Simulation summary

formula, space group, case, theory, remark, typical spacing from one argon atom to the closest other argon atom [Å], typical separation of Ar from its nearest Al neighbour [Å], typical separation of Ar from its nearest Ni neighbour [Å], typical spacing from one aluminum atom to the closest other aluminum atom [Å], typical separation of Al from its nearest Ni neighbour [Å], typical spacing from one nickel atom to the closest other nickel atom [Å]
NiAl, No. 221, "argon atoms randomly occupying aluminum lattice sites, 2.8 defects per 100 lattice sites, i.e. 6% of the Al sublattice", DFT (PBEsol), many defects may have changed form on relaxing, 4.02, 2.86, 2.54, 2.82, 2.43, 2.76